DFT results

According to rev-vdW-DF2, the band of the Mo-O stretch of O bonded to La and Mo (one mode per cell) at the reacting site after the step O-H* + MoO2Cl2 → O-MoO2Cl* + HCl on hydroxyl-covered (0001) facet of hexagonal-phase La$_{2}$O$_{3}$ (10.0 OH/nm²) (1.2 nm² surface cell) (remark: such values missed their lab check in r2SCAN+rVV10; one of several forms of this termination; the product may have lower forms) has a vibrational frequency in the harmonic approximation of 866 cm-1.